Computed values

Formula, Symmetry, Case, Theory, Result
strontium bismuth oxide Sr3Bi2O, "Pbam, no. 55", -, r²SCAN+rVV10, atomic volume 30.4 Å³/atom
Li-Sr-Ca compound Li6SrCa6, "Immm, no. 71", -, r²SCAN, ρ_calc 1.37 g cm⁻³; energy relative to the most stable decomposition products 39 meV/atom; cohesive energy 1.80 eV atom⁻¹; density of states at the Fermi level 0.80 per eV per atom
lithium yttrium aluminum sulfide LiY6Al3S14, "P3, no. 143", -, r²SCAN, rigidity modulus 39 GPa; Young modulus 97 GPa
Li2GeSe3, "Amm2, no. 38", -, r²SCAN, rigidity modulus 19 GPa; Young modulus 48 GPa
copper platinum scandium oxide Cu2PtSc3O6, "P-3m1, no. 164", -, r²SCAN, rigidity modulus 52 GPa; Young modulus 140 GPa
thallium silver oxide TlAgO2, "P6_3/mmc, no. 194", -, r²SCAN+rVV10, rigidity modulus 17 GPa; Young modulus 48 GPa
calcium lanthanum carbide CaLaC4, "I4_1/amd, no. 141", -, r²SCAN, rigidity modulus 36 GPa; Young modulus 94 GPa
strontium lanthanum oxide Sr3La2O6, "C2/m, no. 12", -, r²SCAN, ΔH_f -3.19 eV atom⁻¹
BeAl2SiN4, "I-42m, no. 121", -, r²SCAN, ρ_calc 3.25 g cm⁻³; energy relative to the most stable decomposition products 50 meV/atom; cohesive energy 5.82 eV atom⁻¹
chalcopyrite zinc germanium diarsenide, -, "start: r²SCAN, carriers: holes", G₀W₀@r²SCAN, G₀W₀ quasiparticle hole mass in the direction of smallest mass 0.28 m0; one-shot GW effective mass of holes in the heaviest direction 0.37 m0; assured hole density-of-states effective mass (G0W0) 0.33 m0; G0W0 Fermi surface complexity factor for holes 1.0; assured hole Fermi-surface complexity factor N_v*K* at the G₀W₀ level 1.0
Ta2NbB2, Cmmm, -, r²SCAN, ρ_calc 12.54 g cm⁻³; energy relative to the most stable decomposition products 0 meV/atom; cohesive energy 7.68 eV atom⁻¹; density of states at the Fermi level 0.25 per eV per atom
RaSnSeS2, "Pnma, no. 62", "carriers: electrons, per-atom: 0.1", r²SCAN, "r2SCAN superconducting transition temperature at a doping of 0.1 electrons per atom 15.5 K; T_c (anisotropic, r2SCAN, 0.1 e⁻/atom doping) 15.8 K; λ (r2SCAN, electron doping of 0.1 e/atom) 1.76; logarithmic average phonon frequency ω_log at a doping of 0.1 electrons per atom in r2SCAN 9.0 meV"